[PET-OMAD-S (machine-learned potential)] Mg2CdZn2Te5 (I-4m2): arithmetic mean of the Voigt and Reuss shear moduli = 15.60 GPa, VRH-averaged elastic modulus E = 41.43 GPa, C11 = 64.77 GPa, C12 = 20.71 GPa, C13 = 33.71 GPa, C33 = 55.03 GPa
[MACE-MPA-0 (machine-learned potential)] Sc6Ru5Co (Immm): arithmetic mean of the Voigt and Reuss shear moduli = 59.54 GPa, VRH-averaged elastic modulus E = 156.3 GPa, Hill-averaged Poisson ratio = 0.313, longitudinal wave velocity of the polycrystalline aggregate = 5.572 km s⁻¹, polycrystalline shear wave velocity = 2.907 km s⁻¹, Debye temperature from elastic constants = 381.3 K
[PET-OMat-S (machine-learned potential)] Mg3VRh4 (R-3m): arithmetic mean of the Voigt and Reuss shear moduli = 66.83 GPa, VRH-averaged elastic modulus E = 172.8 GPa, C11 = 230.1 GPa, C12 = 94.53 GPa, C13 = 88.82 GPa, C33 = 249.2 GPa
[MACE-MPA-0 (machine-learned potential)] AlAg₂Ba (R3̄m): arithmetic mean of the Voigt and Reuss shear moduli = 19.32 GPa, VRH-averaged elastic modulus E = 49.27 GPa, C11 = 84.08 GPa, C12 = 30.85 GPa, C13 = 13.34 GPa, C33 = 56.78 GPa
[PET-OMat-S (machine-learned potential)] AlZnCuPd (F4̄3m): arithmetic mean of the Voigt and Reuss shear moduli = 34.46 GPa, VRH-averaged elastic modulus E = 95.09 GPa, C11 = 144.4 GPa, C12 = 125.6 GPa, C44 = 75.59 GPa, Hill-averaged Poisson ratio = 0.380
[r²SCAN] KGeF₂Cl (P2₁/m): arithmetic mean of the Voigt and Reuss shear moduli = 7.14 GPa, VRH-averaged elastic modulus E = 18.07 GPa, Hill-averaged Poisson ratio = 0.266, longitudinal wave velocity of the polycrystalline aggregate = 2.828 km s⁻¹, polycrystalline shear wave velocity = 1.597 km s⁻¹, Debye temperature from elastic constants = 188.8 K
[SevenNet-l3i5 (machine-learned potential)] Al₄PbBaO₈ (Pm): arithmetic mean of the Voigt and Reuss shear moduli = 37.89 GPa, VRH-averaged elastic modulus E = 96.44 GPa, maximum zone-centre vibrational frequency of the computational cell = 854.4 cm^-1, mixing enthalpy with respect to Ama2 BaAl₂O₄ and Ama2 PbAl₂O₄ = 3.208 meV/atom, Hill-averaged Poisson ratio = 0.273, longitudinal wave velocity of the polycrystalline aggregate = 5.163 km s⁻¹
[PET-OMAD-S (machine-learned potential)] Pd₂Pt₄Mg₂B (I4/mmm): arithmetic mean of the Voigt and Reuss shear moduli = 57.89 GPa, VRH-averaged elastic modulus E = 156.0 GPa, C11 = 270.3 GPa, C12 = 138.9 GPa, C13 = 118.7 GPa, C33 = 244.5 GPa
[PET-OMAD-S (machine-learned potential)] Pt₃Al₃Ti₂ (Pmmn): arithmetic mean of the Voigt and Reuss shear moduli = 69.09 GPa, VRH-averaged elastic modulus E = 180.2 GPa, maximum zone-centre vibrational frequency of the computational cell = 336.6 cm^-1, Hill-averaged Poisson ratio = 0.304, longitudinal wave velocity of the polycrystalline aggregate = 4.836 km s⁻¹, polycrystalline shear wave velocity = 2.565 km s⁻¹
[rVV10] Pt₄HfS₄Se₆ (Cm): arithmetic mean of the Voigt and Reuss shear moduli = 22.44 GPa, VRH-averaged elastic modulus E = 57.28 GPa, Hill-averaged Poisson ratio = 0.276
[PET-OMat-S (machine-learned potential)] Co₈NbZr₃ (R3m): arithmetic mean of the Voigt and Reuss shear moduli = 81.08 GPa, VRH-averaged elastic modulus E = 210.2 GPa, C11 = 287.4 GPa, C12 = 120.1 GPa, C13 = 111.2 GPa, C33 = 290.9 GPa
[PET-OMat-S (machine-learned potential)] V2MoGe2 (P4/mbm): arithmetic mean of the Voigt and Reuss shear moduli = 68.47 GPa, VRH-averaged elastic modulus E = 181.5 GPa, C11 = 255.7 GPa, C12 = 171.7 GPa, C13 = 131.1 GPa, C33 = 204.0 GPa
[PET-OMat-S (machine-learned potential)] V2MoMn (Fm-3m): arithmetic mean of the Voigt and Reuss shear moduli = 84.08 GPa, VRH-averaged elastic modulus E = 223.2 GPa, C11 = 379.9 GPa, C12 = 132.7 GPa, C44 = 64.67 GPa, Hill-averaged Poisson ratio = 0.327
[PET-OMat-S (machine-learned potential)] Bi₂SnZn (I4̄2d): arithmetic mean of the Voigt and Reuss shear moduli = 14.47 GPa, VRH-averaged elastic modulus E = 38.11 GPa, C11 = 44.86 GPa, C12 = 29.02 GPa, C13 = 29.25 GPa, C33 = 47.34 GPa
[r²SCAN] CaZrAsPO8 (Cm): arithmetic mean of the Voigt and Reuss shear moduli = 36.84 GPa, VRH-averaged elastic modulus E = 93.02 GPa, mixing enthalpy with respect to C2/m CaZrP₂O₈ and C2/m CaZrAs₂O₈ = 4.941 meV/atom, Hill-averaged Poisson ratio = 0.263, longitudinal wave velocity of the polycrystalline aggregate = 5.563 km s⁻¹, polycrystalline shear wave velocity = 3.157 km s⁻¹
[PET-OMat-S (machine-learned potential)] InAgTi (C2/m): arithmetic mean of the Voigt and Reuss shear moduli = 32.73 GPa, VRH-averaged elastic modulus E = 87.14 GPa, Hill-averaged Poisson ratio = 0.331, longitudinal wave velocity of the polycrystalline aggregate = 4.057 km s⁻¹, polycrystalline shear wave velocity = 2.038 km s⁻¹, Debye temperature from elastic constants = 255.0 K